Computed values

Sulfur-site tellurium (Te_{S}) (next to 6 Mg) in hexagonal MgPbSSe (P-6m2, #187) (1/8 substitution) was studied in M08-SO, where its calculated max. energy gap near E_F equals 2.938 eV and its calculated E_gap (HOMO-LUMO) equals 2.938 eV.
Fluorine-site oxygen (O_{F}) (site 2 of 2) in monoclinic Ag2MnF6 (C2/m, #12) (O doping level: 5.56%) was studied in HSE06 (remark: doubtful), where its calculated max. energy gap near E_F equals 1.511 eV.
Antimony-site indium (In_{Sb}) in cubic Yb4Rh7Sb6 (Im-3m, #229) (1/24 substitution) was studied in BEEF-vdW, where its density of states within about 0.4 eV of the Fermi energy equals 0.418 states/eV per atom.
Sb substituting for P in GaAl5PAs5 (Pmm2) (1 in 4) was studied in evGW0@r2SCAN, where its calculated max. energy gap near E_F equals 1.802 eV and its calculated E_gap (HOMO-LUMO) equals 1.802 eV.
a cubic PdGa(001) slab (P2_13, #198) (d_slab = 12.2 Å) was studied in r2SCAN+D3(BJ)-ATM, where its work function φ equals 4.48 eV.
Within r2SCAN, a (0001) film of Pd3Ni (about 9 Å thick, with Pt for the outermost Pd) is found to have a spin polarization near E_F of -54.52 % and a max. atomic spin moment m_s of 1.166 μB.
Neutral carbon in an interstitial position (C_{i}) in rhombohedral Ti3Pd2Al2 (R-3m, #166) (calculated in a cell of 28 atoms) was studied in r2SCAN, where its largest displacement magnitude among host-lattice atoms equals 0.399 Å.
Within PBEsol, tetragonal K2NiO2 (I4/mmm, #139) is found to have a max. atomic spin moment m_s of 1.217 μB.
a trigonal ZrMo2SiC4(11-20) slab (P3m1, #156) (d_slab = 6.8 Å) was studied in PBEsol, where its density of states within about 0.2 eV of the Fermi energy equals 0.368 states/eV per atom.
cubic Ni2SnS4 (Fd-3m, #227) was studied in LDA, where its ν (Hill average) equals 0.436.
a tetragonal Nb8Ni(100) slab (I4/mmm, #139) (d_slab = 19.1 Å) was studied in r2SCAN, where its specific surface energy equals 2.63 J m⁻².
Within BEEF-vdW, a tetragonal YCo4Sn2Ge4(100) slab (I-42m, #121) (d_slab = 9.8 Å) (remark: doubtful: it includes the strain energy of another functional's geometry) is found to have a specific surface energy of 1.35 J m⁻².
Br substituting for S (site 3 of 8) in NbSn3S8 (P3m1) (1 in 24) was studied in rVV10, where its density of states within about 0.4 eV of the Fermi energy equals 0.334 states/eV per atom.
a tetragonal AgSn5Sb4(100) slab (I4/mmm, #139) (d_slab = 12.0 Å) was studied in HSE06 (remark: doubtful: it includes the strain energy of another functional's geometry), where its specific surface energy equals 0.21 J m⁻².
orthorhombic Cr2Pd3Pt3 (Fmmm, #69) was studied in r2SCAN-L, where its net magnetic moment μ equals 0.69 Bohr magnetons per atom.
A neutral carbon vacancy (V_{C}) (site 1 of 5) in triclinic TaNbC2 (P-1, #2) (32-site supercell, all Δμ = 0 relative to the elemental phases) was studied in r2SCAN+D3(BJ)-ATM+SOC (remark: doubtful: it includes the strain energy of another functional's geometry), where its energy of formation equals 0.65 eV.